YNiHfN₃ (Imm2) was studied in r²SCAN, where its volume equals 11.4 Å³/atom.